Task: estimate the r²SCAN on HSE06 geometries result for the F-F pair (F_{O}–F_{O}) in α-quartz GeO2 (charge +1, spin 1/2, about C1 symmetry, nucleus: O with 2 Ge at 1.75 Å, 1.75 Å from the atom with the most spin) (remark: this charge is never the stable one).
Answer: ¹⁷O quadrupolar coupling constant CQ -7.17 MHz and integrated spin magnetization in the atom's Voronoi volume 0.080 electrons

Task: estimate the DFT-r2SCAN result for (Ge, Ce) co-doped monoclinic Hf0.5Zr0.5O2 (P21/c) with 3.12% Ge and 3.12% Ce on the cation sites (zero stress, one Hf15Zr15GeCeO64 special quasirandom structure (SQS)) (remark: not checked against measurements).
Answer: energy relative to the polar orthorhombic Pca2_1 phase -45.0 meV per formula unit

Q: What does r²SCAN on HSE06 geometries give for the Ga-Ti pair (Ga_{Zr}–Ti_{Zr}) in baddeleyite (ZrO2) (charge 0, spin 1/2, about C1 symmetry, nucleus: Ti with 7 O at 1.85 to 2.48 Å, part of the defect, 1.96 Å from the atom with the most spin) (remark: transition-metal guests' couplings missed their lab check; a lower, rearranged state exists; much of the isotropic part may be the PAW potential's error; the orbital term is left out, and may be large; in a test radical the isotropic part was over 25% off the all-electron value)?
A: The A_iso(⁴⁷Ti) is 6.82 MHz.

Q: What does HSE06-D3(BJ)//r²SCAN+rVV10 give for the etch reaction InF3(s) + 2 Hdmae(g) → InF(dmae)2(g) + 2 HF(g) (dmae = 2-dimethylaminoethoxide) of InF3 bulk phase (R-3c) (remark: only r2SCAN+rVV10 has a lab check's verdict)?
A: The energy of the overall reaction per atom removed is 2.07 eV.

Q: What does PBEsol on HSE06 geometries give for the C-Mg pair (C_{O}–Mg_{Hf}) in monoclinic HfO2 (No. 14) (charge 0, spin 1, on the O site with 3 Hf at a mean 2.08 Å, about C1 symmetry, nucleus: Hf with 6 O at 2.09 to 2.18 Å and 1 C at 2.34 Å, 2.34 Å from the atom with the most spin) (remark: the ground state is unsure; the isotropic part lacks core polarization)?
A: The isotropic component of the ¹⁷⁷Hf hyperfine tensor is 49.6 MHz and the ¹⁷⁷Hf anisotropic hyperfine parameter b (A∥ = a + 2b) is 5.01 MHz.

Q: What does DFT-HSE06 give for the Zn-Zr pair (Zn_{Al}–Zr_{Al}) in AlN (charge -1, spin 1/2, about Cs symmetry, nucleus: Zr with 5 N at 1.99 to 2.70 Å, part of the defect and with the most spin)?
A: The integrated spin magnetization in the atom's Voronoi volume is 0.628 electrons, the local s-channel spin population (PAW-sphere projection) is 0.043 electrons, the l = 1 component of the spin population in the atom's PAW sphere is -0.003 electrons, the atomic d spin population ρd (PAW sphere) is 0.436 electrons and the f-electron spin density integrated over the atomic PAW sphere is 0.001 electrons.

Q: What does DFT-HSE06 give for interstitial H near the interface of SiO2 on Si0.5Ge0.5(001) strained to Si (0.4 Å inside a-SiO2 from interface 2, Si coordination number 1 (q = +1) and 1 (q = -1)) (remark: one site in one model; its rebonding leaves an atom further out short of a bond; this method missed its lab check; includes rebonding)?
A: The defect transition level above the valence band of Si0.5Ge0.5 for charge 0 → -1, without lattice relaxation after the transition is 0.65 eV, the Franck-Condon relaxation energy in charge state -1 after the vertical transition from 0 is 0.24 eV and the mass-weighted displacement ΔQ between charge states 0 and -1 is 2.9 amu^½ Å.

Task: estimate the rev-vdW-DF2//r²SCAN+rVV10 result for the reaction O-H* + AsCl3 → O-AsCl2* + HCl (first ligand exchange) on α-cristobalite SiO2(101) surface with 4.9 single silanol groups/nm² (in-plane supercell area of 1.63 nm²) (remark: r2SCAN+rVV10 missed its lab check on barriers).
Answer: activation energy from the adsorbed state 0.83 eV, transition-state energy relative to the separated reactants 0.31 eV, reverse barrier from the adsorbed products 0.41 eV and effective activation barrier E_eff (maximum height of any state above any preceding state, desorption included) 0.83 eV

Task: estimate the optB88-vdW//rev-vdW-DF2 result for the dissociation of adsorbed HCOOH into adsorbed COOH and H on F-precovered Mo(321) (10.8 F atoms per nm²) (in-plane cell area 1.11 nm²) (remark: the same calculation in rev-vdW-DF2 missed its lab check on clean surfaces' barriers).
Answer: forward barrier Ea,fwd, referenced to the adsorbed reactant 0.78 eV and transition-state destabilisation relative to the clean surface, both energies referenced to the gas (positive = less stable) 1.45 eV

Task: estimate the PBEsol ΔSCF on r²SCAN+rVV10 geometries result for an F atom (bonded to B; F-B 1.38 Å; one of 2 alike) of intact adsorbed BF3 on bare GaAs(110) surface (θ = 0.74 nm⁻²) (remark: its lab check passed, but had no case like this).
Answer: F 1s core-level binding energy (CLBE, from the surface's pre-adsorption vacuum level, aligned to one measured peak) 690.83 eV

Task: estimate the r²SCAN+rVV10//rev-vdW-DF2 result for the surface step H2O* + I* → HI* + OH* on the Mo/Si-terminated (110) surface of tetragonal MoSi2 (remark: the same calculation in rev-vdW-DF2 missed its lab check).
Answer: activation barrier from reactants adsorbed at infinite separation 0.93 eV

Q: What does PBEsol on r²SCAN+rVV10 geometries give for a free-standing (010) film of 6 cation layers cut from polar orthorhombic (Pca21) Hf0.5Zr0.5O2 (polar axis c, Hf and Zr in alternate planes, 2×1 cell, bare, doped with 1 La for Hf and 1 interstitial H per 53 Å² cell, dopants in the outermost cation layer) (remark: not checked against measurements)?
A: The energy to dissolve hexagonal La2O3 along with H2O in the host and precipitate monoclinic HfO2 is -1.996 eV per La and the doping-induced change in the vacuum level difference (dopant-side surface minus opposite surface) is -1.68 eV.

Q: What does DFT-HSE06 give for a Mg substitutional on Si adjacent to a vanadium substitutional on Si in 4H-SiC (No. 186) (4H polytype, charge +1, spin 1, on the hexagonal site of Si and the quasi-cubic site of Si, about Cs symmetry, nucleus: Si with 4 C at 1.84 to 1.88 Å, 1.84 Å from the atom with the most spin, mean of 2 alike) (remark: the isotropic part lacks core polarization)?
A: The eigenvalue of A(²⁹Si) closest to zero is 13.8 MHz, the median-magnitude eigenvalue of A(²⁹Si) is 14.0 MHz and the ²⁹Si principal hyperfine coupling constant of largest magnitude is 14.6 MHz.

Task: estimate the DFT-r2SCAN result for a Ga atom (bonded to 5 O; 3.61 Å from the defect) at interstitial H (charge +1; as a hydroxyl; nearest metals Ga at 2.4 Å, Ga at 2.4 Å, Ga at 2.8 Å, Ga at 3.0 Å and Ga at 3.1 Å) in amorphous gallium zinc oxide with an atomic Ga:Zn ratio of 5:1 (remark: not checked against measurements; a learned potential made the glass; without the cell's charged background, about 0.2 eV higher per unit of positive charge; with the core hole its sign may differ).
Answer: initial-state Ga 1s core-level binding energy shift relative to the Ga average in the defect-free film 0.04 eV and Ga 1s binding energy shift in the initial-state approximation, relative to the same atom without the defect 0.00 eV

Task: estimate the ωB97M-V/SMD//B3LYP-D4 result for the wet-etch scission of the Si-O linkage of the low-k or silane-monolayer model cluster Si(C(CH3)3)(OH)2-OSiH3 by H3PO4 (3 additional explicit water molecules, 1 M etchant, associative mechanism) (remark: this method missed its lab check).
Answer: overall free-energy barrier ΔG‡ (25 °C, largest climb from the reactants or any earlier minimum) 100.6 kJ/mol, log10 of the Eyring rate constant per bond (s⁻¹) at 25 °C and 1 M etchant -4.8 and log_10 of the per-bond second-order Eyring rate constant (M⁻¹ s⁻¹) at 25 °C in the dilute limit -4.8

Task: estimate the PBEsol ΔSCF on HSE06 geometries result for an O atom (bonded to 1 H at 0.98 Å and 2 Hf at 2.09 to 2.31 Å; bonded to the added H; 4.1 Å into the amorphous HfO2 from the interface) at an O vacancy with added 2 H (charge +4; 5.3 Å into the amorphous HfO2 from the interface) in a stack of amorphous InGaZnO4 with an amorphous HfO2 overlayer (remark: atoms' shifts narrowly missed their lab check; one small model of the interface; includes a wider rearrangement of the stack; the passivant doesn't stay bonded at the defect).
Answer: O 1s core-level shift (CLS) referenced to the same atom in the defect-free cell 2.05 eV, initial-state term of ΔEB(O 1s) relative to the same atom in the defect-free model 1.38 eV and contribution of final-state screening to the oxygen 1s XPS shift compared with the same atom without the defect 0.67 eV

Task: estimate the DFT-r2SCAN result for nonpolar orthorhombic Pbcn Hf0.5Zr0.5O2 co-doped with 6.25% Sc on the cation sublattice and 3.12% H on the anion sublattice (zero stress, one Hf15Zr15Sc2O62H2 special quasirandom structure (SQS)) (remark: not checked against measurements).
Answer: energy relative to the polar orthorhombic Pca2_1 phase 61.7 meV per formula unit

Task: estimate the PBEsol ΔSCF on r²SCAN+rVV10 geometries result for a C atom (in C2H6N; bonded to 3 H and N; C-N 1.40 Å) of reacted SiH(NMe2)3 (split into C4H12N2Si (on Ga and O), H (on Ga) and C2H6N (on Ga)) on bare β-Ga2O3(010) (coverage 0.73 per nm²) (remark: not checked against measurements; the surface is metastable, as it has a lower form; other products may be lower).
Answer: chemical shift ΔEb of the C 1s core level relative to C with 3 H and one N as bonded neighbours in an isolated HSi(NMe2)3 molecule 0.10 eV

Q: What does LAK on r²SCAN geometries give for Zn2SnO4 (P4122) with Hf on 3.12% of the Zn sites (7.7×10²⁰ cm⁻³) (periodic array of neutral dopants, site beside 6 O, at the undoped r2SCAN lattice, no spin-orbit coupling) (remark: not checked against measurements)?
A: The mean position above Ev of the Hf d level in the conduction band is 5.30 eV, the bottom of the Hf d level in the conduction band, measured from the valence band maximum is 4.98 eV, the E_max(Hf d level in CB) − Ev is 5.71 eV, the fractional occupancy f of the Hf d resonance in the conduction band is 0.0 % and the projection of the conduction-band Hf d level onto the Hf atom is 43 %.

Task: estimate the RPBE on r²SCAN geometries result for an extra Y atom in amorphous Ni60Nb40 (relaxed from the largest voids, mean over sites) (remark: not checked against measurements; a learned potential made the glass).
Answer: dissolution energy relative to bulk Y 1.04 eV and saddle-point energy of the lowest-barrier hop relative to bulk Y 2.80 eV

Q: What does RPBE on r²SCAN geometries give for Ni migration by the vacancy mechanism in MoC (P-6m2) (on Mo's site, paired with a vacancy of Mo) (remark: the same calculation in r2SCAN missed its lab check)?
A: The Ea for diffusion at constant cv is 2.29 eV.

Q: What does RPBE//rev-vdW-DF2 give for CCHCHCHC* on Al/Co-terminated CoAl(110) precovered with 13.2 Al*/nm² (in-plane cell area 0.91 nm²) (remark: the same calculation in rev-vdW-DF2 missed its lab check on clean surfaces)?
A: The E_f (vs. CH4(g), H2(g)) is 7.30 eV and the change in adsorption energy relative to the clean surface (positive = weaker binding) is 1.24 eV.

Task: estimate the r²SCAN+rVV10 result for the reaction CH3* + H* → CH4(g) (recombinative desorption) at two top atoms that face each other across a trough (Ge-CH3 and Ge-H) on H-terminated Ge(110) except at the reaction site (A = 1.36 nm² per surface cell) (remark: a state with two lone dangling bonds may have a lower, spin-polarized form).
Answer: difference in zero-point energy between the separated products and the reactant state (products minus reactant) 0.02 eV

Q: What does r²SCAN ΔSCF on r²SCAN+rVV10 geometries give for a surface Si atom (bonded to 3 Si, and to B of the adsorbate; 1.2 Å below the adsorbate-free surface's top heavy atom) beside reacted BCl3 (split into BCl2 (on Si) and Cl (on Si)) on unpassivated Si(111) surface in the 2×2 adatom–rest-atom structure (θ = 0.65 nm⁻²) (remark: its lab check passed, but had no case like this; the real surface's full reconstruction is left out; other products may be lower)?
A: The Si 2p3/2 core-level binding energy (CLBE, from the surface's pre-adsorption vacuum level, aligned to one measured peak) is 103.93 eV, the Si 2p3/2 core-level shift with respect to the substrate line is -0.15 eV, the initial-state contribution to the substrate-referenced silicon 2p3/2 binding-energy shift is -0.31 eV and the Si 2p3/2 core-level shift from the substrate line (final-state part only) is 0.16 eV.

Task: estimate the LAK on r²SCAN geometries result for an O atom (bonded to 1 Ga and 3 Zn; 3.12 Å from the defect) at an O vacancy (charge 0; the missing O was bonded to 1 In, 1 Ga and 2 Zn; nearest metals Zn at 1.6 Å, Zn at 1.7 Å, In at 2.2 Å, Ga at 2.4 Å and Zn at 2.8 Å) in amorphous In-Ga-Zn-O (In:Ga:Zn = 1:3:6) (remark: such values missed their lab check; a learned potential made the glass).
Answer: ¹⁷O quadrupolar coupling constant C_Q -3.09 MHz

Task: estimate the harmonic transition-state theory on rev-vdW-DF2 result for the decomposition of MoCl* to Mo* and Cl* on the (110) surface of Mo3Si, Si-terminated and precovered with 5.9 Si per nm² (in-plane cell area 1.35 nm²) (remark: this method missed its lab check on clean surfaces' barriers; the surface itself rearranges; the products may have a lower form, or attract).
Answer: lg(k_rev/s⁻¹) at 300 °C, site-normalised, unit coverages 13.1

Q: What does harmonic transition-state theory on RPBE//rev-vdW-DF2 give for Hf(NH3)F3(ads) → HfF3(ads) + NH3(ads) on mixed-terminated (Hf/N) HfN(100)?
A: The base-10 logarithm of the forward reaction rate constant in s⁻¹ at 200 °C is 8.7, the base-10 logarithm of the forward reaction rate constant in s⁻¹ at 300 °C is 9.5, the base-10 logarithm of the forward reaction rate constant in s⁻¹ at 400 °C is 10.1 and the lg(k_rev/s⁻¹) at 300 °C, site-normalised, unit coverages is 7.5.

Q: What does r²SCAN+rVV10 give for a cubic MgO (100) slab model (rock salt, Fm-3m, 7 cation layers, no substrate) (3×3 cell, bare, 1 Ba_Mg per 79 Å² cell, dopants in the middle layers) (remark: not checked against measurements; the k-mesh can miss a band edge)?
A: The mean ionization potential (IP) of the top and bottom surfaces is 4.88 eV, the mean electron affinity of the two faces is 1.21 eV and the calculated Eg (counting any surface states) is 3.66 eV.

Task: estimate the r²SCAN+rVV10 result for the reaction La-O + HBr → La-Br + H-O of one molecule with one La-O bond in La2O3 in the amorphous state (at one 2.36 Å La–O bond chosen for a low-energy product, with the attacked La bonded to 6 O and the leaving O bonded to 3 La at 105° and 114° to the bond, in the product) (remark: a learned potential made the glass; other bonds change too; the molecule falls apart with no barrier; the attacked bond doesn't fully break).
Answer: Bader atomic charge Q of the attacked lanthanum centre 2.07 e, QTAIM charge of the leaving O atom -1.40 e, Bader effective charge of the Br atom originating from the molecule -0.78 e and Bader charge q(H) of the transferred atom 0.60 e

Task: estimate the DFT-r2SCAN result for a Ga atom (bonded to 5 O; 3.51 Å from the defect) at interstitial H (charge -1; as a hydroxyl; nearest metals Ga at 2.3 Å, Ga at 2.6 Å, In at 2.7 Å, Ga at 2.8 Å and Ga at 3.1 Å) in amorphous indium gallium oxide with an atomic In:Ga ratio of 1:5 (remark: such values missed their lab check; a learned potential made the glass; metals trap two of the electrons, and in HSE06 such forms are almost never as stable as charge +1).
Answer: ⁷¹Ga quadrupole coupling C_Q (eQV_zz/h) -10.7 MHz and EFG asymmetry parameter η 0.71

Q: What does r²SCAN+rVV10 give for holmium-doped ZrO2, monoclinic P21/c polymorph, 18.8% cation-site substitution, 4.69% of O sites vacant as compensation (zero stress, one Zr26Ho6O61 special quasirandom structure (SQS))?
A: The Ho effective coordination number is 6.6, the mean bond length at Ho sites is 2.280 Å, the Zr effective coordination number is 6.4, the mean bond length at Zr sites is 2.131 Å, the O effective coordination number is 3.3 and the mean bond length at O sites is 2.151 Å.

Q: What does DFT-r2SCAN give for Ga at the Σ5 (001) twist grain boundary in fcc Cu (substituting on the most open Cu site, one solute atom per 0.64 nm²) (remark: this method missed its lab check)?
A: The solute segregation energy, referenced to a substitutional site in bulk Cu (negative values favour segregation) is -0.13 eV.